DFT results

compound; symmetry; case; method; off-centre displacement of the As atom at charge +7 [Å]
anatase TiO2; I41/amd; As on O's site; r2SCAN; 2.33